crystal & symmetry & system & theory & remark & strain energy [meV/atom] \\
\hline
BaCa5O6 & C2/m & +3% biaxial strain in the (001) plane, other dimensions held & r2SCAN meta-GGA & doubtful: two programs disagree under PBEsol & 19.12 \\